Simulation summary

At the r2SCAN level, Hf2ON2 in #1 shows an electron density-of-states effective mass of 0.66 m₀, a conduction-band effective DOS at 300 K of 1.3e+19 per cm³, an energy separation between the two lowest conduction bands of 0.67 eV, an effective mass of a hole (m*h) of 2.8 m₀, a hole density-of-states effective mass of 5.3 m₀ and a valence-band effective DOS at 300 K of 3.1e+20 per cm³.
At the r2SCAN level, Ag2PdF6 in #162 shows an electron density-of-states effective mass of 5.6 m₀, a conduction-band effective DOS at 300 K of 3.4e+20 per cm³, an energy separation between the two lowest conduction bands of 0.00 eV, an effective mass of a hole (m*h) of 4.5 m₀, a hole density-of-states effective mass of 14 m₀ and a valence-band effective DOS at 300 K of 1.4e+21 per cm³.